Simulation summary

Q: What does DFT-PBEsol give for CrFeCoSi (No. 216) (at 5 GPa)?
A: The calculated band gap is 0.0 eV.